Calculated properties

At the r2SCAN with a full core hole level, an O atom (neighbours Ga at 1.92 Å (which has 5 O), Ga at 1.96 Å (3 O), Ga at 2.03 Å (5 O), Ga at 2.10 Å (5 O); 3.53 Å from the defect) at an O vacancy (charge 0; the missing O was bonded to 3 Ga; nearest metals Ga at 1.2 Å, Ga at 1.9 Å, Ga at 2.5 Å, Ga at 3.3 Å and Ga at 3.4 Å) in amorphous Ga2O3 (1 eV broadening, energy scale calibrated to ZnO's measured peak) (remark: such values missed their lab check; a learned potential made the glass; includes a lasting rearrangement of the glass) shows a location of the 5th of 6 maxima in the O K-edge absorption cross-section of 545.3 eV and a location of the 6th of 6 maxima in the O K-edge absorption cross-section of 547.1 eV.